Calculated properties

Sc4Zr [I4/m], (110) surface, 15.2 Å film
functional: PBEsol
surface energy γ: 1.38 J/m²